{"compound": "As2STe2", "space_group": "R3m", "system": "in the Sb2STe2 lattice", "method": "revPBE+D3(BJ)", "mean electron effective mass [electron masses]": 0.15}
{"compound": "CdI2-type Se2Sn", "system": "applied [1-100]–[0001] shear of +5.4%", "method": "r²SCAN+D3(BJ)", "hole mass (harmonic mean over directions) [m_e]": 0.979, "energy relative to the unstrained cell [meV/atom]": 1.866, "shear stress [GPa]": 0.383}
{"compound": "YTlOSe", "space_group": "Pmm2", "method": "PBE", "lattice constant a [Å]": 3.808, "lattice constant b [Å]": 4.630, "lattice constant c [Å]": 6.700, "density [g/cm³]": 5.457, "mean distance to the nearest neighbour [Å]": 2.501, "shortest distance from Tl to its first shell of neighbours [Å]": 2.957}
{"compound": "As2CdSn", "space_group": "I-42d", "system": "in the CdGeAs2 lattice", "method": "PBEsol", "mean distance to the nearest neighbour [Å]": 2.535, "mean distance from the Sn site to its 4 nearest neighbours [Å]": 2.536}
{"compound": "BiCl4Na", "system": "nanosheet", "method": "HSEsol", "ionization potential [eV]": 8.2}
{"compound": "Au2CdGeSe4", "space_group": "I-42m", "method": "r2SCAN", "calculated band gap [eV]": 0.0}
{"compound": "In8SSe6Te", "space_group": "R3m", "system": "under biaxial strain of -3% in the (0001) plane", "method": "PBEsol+D3(BJ)", "hole mass (harmonic mean over directions) [m_e]": 0.223}
{"compound": "GeO8Si2Zr", "space_group": "Pm", "method": "PET-OMAD-S (machine-learned potential)", "shear modulus (Hill average) [GPa]": 144.5, "Young's modulus (Hill average) [GPa]": 362.4}